Task: estimate the PET-OMAD-S (machine-learned potential) result for a neutral Mo monovacancy (VMo) in Al2Cr2MoNbC2 (P3m1) (32-atom supercell, referenced to the pure elements).
Answer: formation energy 2.29 eV

Q: What does PBE+D3 give for AlGa2In2P5 (Cm)?
A: The electron effective mass m* is 0.10 m0.

Task: estimate the r2SCAN+D3(BJ) result for an As dopant on a Se site (AsSe) in CuCNSe (R3m) (1 in every 8 substituted).
Answer: calculated largest gap near EF 1.926 eV and calculated highest occupied to lowest unoccupied eigenvalue gap 0.000 eV

Q: What does PBE+D3(BJ) give for a sheet of 2H-WSSe (P63mc) (4 layers)?
A: The average nearest-neighbor distance ⟨dNN⟩ is 2.453 Å, the z_max − z_min of the atomic positions is 21.99 Å and the average spacing between adjacent layers is 6.240 Å.

Q: What does SevenNet-0 (machine-learned potential) give for InAl3BP5 (Cm)?
A: The bulk modulus B0 is 89 GPa.

Experiment gives PbS (Fm-3m) a = 5.94 Å (300 K) and a density of 7.6 g/cm³ (galena).
Q: What does GGA-PBE give for B1 lead sulfide?
A: The cell parameter a is 6.007 Å, the volumetric mass density is 7.330 g/cm³, the average nearest-neighbor distance ⟨dNN⟩ is 3.004 Å and the minimum atomic pair distance r_min is 3.004 Å.

Q: What does GGA-PBEsol give for a sheet of Pt3TeSe5 (remark: doubtful)?
A: The conduction band minimum below the vacuum level is 4.14 eV.

Task: estimate the GGA-PBEsol result for a Ba dopant on a Cs site (BaCs) in cubic cesium zirconium iodide (12.5% Ba-doped).
Answer: cell parameter a 11.52 Å and per-atom volume change ΔV/V0 -0.452 %

Task: estimate the WC result for a (110) film of RhPd (about 8 Å thick ({100} on the underlying cubic axes), with Ag for the outermost Pd).
Answer: N(E) within ~0.2 eV of EF 1.684 states/eV per atom

Task: estimate the GGA-PBEsol result for a Bi dopant on a Pb site (BiPb) (site 2 of 2) in TiSnPb2O6 (R3m) (1 in every 6 substituted) (remark: doubtful).
Answer: M_tot per cell 0.416 μ_B and maximum local spin moment 0.189 μ_B

Q: What does DFT-LDA give for alpha-cristobalite-like carbon dioxide?
A: The calculated electronic band gap is 6.38 eV.

Q: What does PET-OMAD-S (machine-learned potential) give for the chalcopyrite lithium indium telluride (110) surface (I-42d) (9.2 Å slab)?
A: The specific surface energy is 0.32 J/m².

Task: estimate the GGA-PBE result for the ZnMg2 (101) surface (I4/mmm) (9.3 Å slab).
Answer: specific surface energy 0.83 J/m²

Q: What does r2SCAN+rVV10 give for the NiCo2Mn (110) surface (Pmm2) (4.1 Å slab)?
A: The magnetic moment per atom is 2.12 μ_B/atom.

Measurements on ZnGeN2 (Pna21) find a band gap of 3.3 eV (approximate value).
Q: What does revPBE give for beta-NaFeO2-type zinc germanium nitride?
A: The calculated minimum direct band gap is 1.716 eV.

Q: What does GGA-PBEsol give for the zirconium dodecaboride (001) surface (Fm-3m) (3.7 Å slab)?
A: The WF is 5.95 eV.

Q: What does GGA-PBEsol give for Zr3O (P6322)?
A: The N(E) within ~0.4 eV of EF is 0.687 states/eV per atom.

Q: What does DFT-LDA give for the neutral Al self-interstitial (Al_i) in Al3Ga3N5P (P3m1) (36-atom supercell, referenced to the pure elements)?
A: The formation energy is 3.30 eV.

Task: estimate the GGA-PBE result for the ZnHgCdSe3 (11-20) surface (P3m1) (4.2 Å slab) (remark: doubtful: it includes the strain energy of another functional's geometry).
Answer: specific surface energy 0.14 J/m²

Q: What does GGA-PBE give for ordered CdS0.75Se0.25 (Cm)?
A: The minimum atomic pair distance r_min is 2.558 Å.

Task: estimate the DFT-LDA result for a sheet of BaCaBi2S4F2.
Answer: conduction band minimum below the vacuum level 4.82 eV

Q: What does GGA-PBE give for a neutral Hg monovacancy (VHg) (site 3 of 3) in SnHg4GeSe8 (C2) (supercell of 28 atoms)?
A: The avg. 1NN radial relaxation around the defect (+ outward, − inward) is -0.309 Å and the greatest distance moved by any host atom is 1.220 Å.

Q: What does HSE06+D3(BJ) give for a neutral O monovacancy (VO) (1-fold site) in H4CdZnO4 (P2/m) (supercell of 30 atoms)?
A: The calculated largest gap near EF is 4.222 eV and the calculated highest occupied to lowest unoccupied eigenvalue gap is 4.222 eV.

Task: estimate the rev-vdW-DF2 result for Mg substituting for Sb (site 1 of 2) in Sn2Sb2Te5 (R3m) (12.5% Mg).
Answer: calculated highest occupied to lowest unoccupied eigenvalue gap 0.000 eV